DFT results

When the [11̄1] step on the (110) surface of nickel monoaluminide (No. 221) (obtained from the unreconstructed stepped (4 3 1̄) surface with single-layer steps and 8.2 Å terraces) is calculated with r2SCAN+rVV10 on rescaled PBEsol geometries (remark: this method missed its lab check), the formation energy per step-edge period is 746 meV and the step energy per unit length is 150.7 meV/Å. When the open step edge parallel to [112̄] between (111) terraces of copper (No. 225) (obtained from the unreconstructed stepped (243) surface with single-layer steps and 7.6 Å terraces) is calculated with r2SCAN+rVV10 on rescaled PBEsol geometries (remark: this method missed its lab check), the formation energy per step-edge period is 636 meV and the step energy per unit length is 145.3 meV/Å.